DFT results

With r2SCAN+rVV10, we obtain for wurtzite ZnO containing 33.3 at.% magnesium relative to total cations ((0001) film at +3% biaxial strain, one quasi-random Zn32Mg16O48 cell, single domain) (remark: not checked against measurements) a piezoelectric constant e33 of 2.23 C/m², a piezoelectric constant e31 of -0.55 C/m², a piezoelectric constant e15 of -0.35 C/m² and a piezoelectric stress constant e31,f of a clamped thin film of -2.63 C/m².

Calculations on Ca-doped polar orthorhombic Hf0.5Zr0.5O2 (Pca2₁) with Ca on 3.12% of cation sites and charge-compensating vacancies on 1.56% of O sites ((001) film at +1% biaxial strain, one quasi-random Zr16Hf15CaO63 cell, single domain, axis 1 the long one and 3 along the polarization as counted from fluorite) with PBEsol (remark: not checked against measurements) yield a piezoelectric constant e33 of -1.58 C/m², a piezoelectric constant e31 of -1.80 C/m², a piezoelectric constant e32 of -1.62 C/m², a piezoelectric constant e15 of -0.34 C/m² and a piezoelectric constant e24 of 0.60 C/m².

With LDA, we obtain for wurtzite ZnO containing 8.33 at.% calcium relative to total cations ((0001) film at +2% biaxial strain, one quasi-random Zn44Ca4O48 cell, single domain) (remark: not checked against measurements) a piezoelectric constant e33 of 1.84 C/m², a piezoelectric constant e31 of -0.52 C/m², a piezoelectric constant e15 of -0.42 C/m² and a piezoelectric stress constant e31,f of a clamped thin film of -1.77 C/m².

Calculations on wurtzite BeO containing 8.33 at.% magnesium relative to total cations (stress-free, one quasi-random Be44Mg4O48 cell, single domain) with HSE06 (remark: not checked against measurements) yield a piezoelectric constant e33 of 0.66 C/m², a piezoelectric constant e31 of -0.28 C/m², a piezoelectric constant e15 of -0.08 C/m² and a piezoelectric stress constant e31,f of a clamped thin film of -0.45 C/m².

With r2SCAN, we obtain for C-doped polar orthorhombic ZrO2 (Pca2₁) with C on 3.12% of cation sites (stress-free, one quasi-random Zr31CO64 cell, single domain, axis 1 the long one and 3 along the polarization as counted from fluorite) (remark: not checked against measurements) a piezoelectric constant e33 of -1.11 C/m², a piezoelectric constant e31 of -1.71 C/m², a piezoelectric constant e32 of -1.64 C/m², a piezoelectric constant e15 of -0.28 C/m² and a piezoelectric constant e24 of 0.60 C/m².

Calculations on wurtzite-structure GaN containing 25 at.% beryllium and 25 at.% tin relative to total cations (stress-free, one quasi-random Ga24Be12Sn12N48 cell, single domain) with LDA (remark: not checked against measurements) yield a piezoelectric constant e33 of 1.15 C/m², a piezoelectric constant e31 of -0.53 C/m², a piezoelectric constant e15 of -0.28 C/m² and a piezoelectric stress constant e31,f of a clamped thin film of -0.88 C/m².

Calculations on wurtzite-structure GaN containing 2.08 at.% lithium and 4.17 at.% titanium relative to total cations (stress-free, one quasi-random Ga45Ti2LiN48 cell, single domain) with LDA (remark: not checked against measurements) yield a piezoelectric constant e33 of 0.87 C/m², a piezoelectric constant e31 of -0.45 C/m², a piezoelectric constant e15 of -0.30 C/m² and a piezoelectric stress constant e31,f of a clamped thin film of -0.69 C/m².

Calculations on Sc- and F-doped o-ZrO2 (Pca2₁), Sc on 12.5% of cation sites and F on 6.25% of anion sites (stress-free, one quasi-random Zr28Sc4O60F4 cell, single domain, axis 1 the long one and 3 along the polarization as counted from fluorite) with r2SCAN (remark: not checked against measurements) yield a piezoelectric constant e33 of -1.17 C/m², a piezoelectric constant e31 of -1.70 C/m², a piezoelectric constant e32 of -1.67 C/m², a piezoelectric constant e15 of -0.33 C/m² and a piezoelectric constant e24 of 0.58 C/m².